{"compound": "northupite (Na₃Mg(CO₃)₂Cl)", "method": "DFT-r2SCAN", "ρ_calc [g/cm^3]": 2.41, "formation energy with respect to competing phases [meV per atom]": -7, "cohesive energy of the solid [eV per atom]": 5.02, "experiment": "density 2.366 g/cm³ (northupite)"}
{"compound": "cubic BaSn", "space_group": "No. 221", "method": "DFT-r2SCAN", "ρ_calc [g/cm^3]": 5.57, "formation energy with respect to competing phases [meV per atom]": 229, "cohesive energy of the solid [eV per atom]": 3.27, "N(E_F) [per eV per atom]": 0.62}
{"compound": "hexagonal Au₃TlBi₂", "space_group": "No. 187", "method": "DFT-r2SCAN", "ρ_calc [g/cm^3]": 12.99, "formation energy with respect to competing phases [meV per atom]": 145, "cohesive energy of the solid [eV per atom]": 2.70, "N(E_F) [per eV per atom]": 0.43}
{"compound": "Cr3Si-type trimolybdenum silicide", "method": "DFT-r2SCAN", "ρ_calc [g/cm^3]": 9.00, "formation energy with respect to competing phases [meV per atom]": -63, "cohesive energy of the solid [eV per atom]": 5.72, "N(E_F) [per eV per atom]": 0.44, "experiment": "density 8.97 g/cm³ (cubic, theoretical density)"}
{"compound": "Ag3AuS2", "space_group": "I4132", "method": "DFT-r2SCAN", "ρ_calc [g/cm^3]": 8.32, "formation energy with respect to competing phases [meV per atom]": 3, "cohesive energy of the solid [eV per atom]": 3.12, "experiment": "Ag3AuS2 (uytenbogaardtite, R-3c): density 8.3 g/cm³"}
{"compound": "orthorhombic Ag₃O₄ (silver(II,III) oxide)", "space_group": "No. 65", "method": "DFT-r2SCAN", "ρ_calc [g/cm^3]": 6.94, "formation energy with respect to competing phases [meV per atom]": 258, "cohesive energy of the solid [eV per atom]": 2.73, "N(E_F) [per eV per atom]": 0.48}
{"compound": "trigonal Hf₄C₃Cl₂", "space_group": "No. 164", "method": "r2SCAN+rVV10", "ρ_calc [g/cm^3]": 9.88, "formation energy with respect to competing phases [meV per atom]": 0, "cohesive energy of the solid [eV per atom]": 7.29, "N(E_F) [per eV per atom]": 0.14}
{"compound": "hexagonal Sc₃PtBe₃Si₂", "space_group": "No. 189", "method": "DFT-r2SCAN", "ρ_calc [g/cm^3]": 5.11, "formation energy with respect to competing phases [meV per atom]": 32, "cohesive energy of the solid [eV per atom]": 5.01, "N(E_F) [per eV per atom]": 0.36}
{"compound": "orthorhombic KCO₂(NO₃)", "space_group": "No. 38", "method": "DFT-PBEsol", "ρ_calc [g/cm^3]": 1.66}
{"compound": "cubic Ni₂NbAl", "space_group": "No. 225", "method": "DFT-r2SCAN", "ρ_calc [g/cm^3]": 7.49, "formation energy with respect to competing phases [meV per atom]": 19, "cohesive energy of the solid [eV per atom]": 5.28, "N(E_F) [per eV per atom]": 0.54}
{"compound": "cubic La₆PbBi", "space_group": "No. 225", "method": "DFT-r2SCAN", "ρ_calc [g/cm^3]": 7.91, "formation energy with respect to competing phases [meV per atom]": 46, "cohesive energy of the solid [eV per atom]": 4.14, "N(E_F) [per eV per atom]": 1.31}
{"compound": "cubic perovskite MgCoH₃", "method": "DFT-r2SCAN", "ρ_calc [g/cm^3]": 3.98, "formation energy with respect to competing phases [meV per atom]": 44, "cohesive energy of the solid [eV per atom]": 2.90}